Computed values

Q: What does r2SCAN, from the optical spectrum give for SnNiMg (space group #216)?
A: The intraband plasma frequency is 7.09 eV.

Task: estimate the hybrid DFT (HSE06) result for SnGeSeS (space group Pmc21).
Answer: computed minimum direct band gap 1.69 eV

Q: What does r2SCAN with the coupling to phonons give for Pd3Se4 (space group #12)?
A: The electronic heat capacity coefficient γ_el (r2SCAN functional) is 9.91 mJ/(mol K²).

Q: What does AMSET without the carriers' screening of phonons (r2SCAN's bands fitted to HSE06's, with spin-orbit coupling) give for Te5S (space group #5) (temperature: 900, bands: hse06, carriers: electrons, doping: 19)?
A: The AMSET thermopower at n = 10¹⁹ cm⁻³ and T = 900 K is -470 μV/K, the AMSET power factor at 900 K and optimal electron doping is 19.8 μW/(cm K²), the (S²σ)_max along the best-performing axis (n-type, T = 900 K, AMSET) is 24.0 μW/(cm K²), the thermoelectric power factor (PF) anisotropy ratio, best/worst axis, with electron doping optimised for the best axis (AMSET, T = 900 K) is 1.4 and the maximum n-type thermoelectric figure of merit at 900 K for an assumed κ_L is 1.03.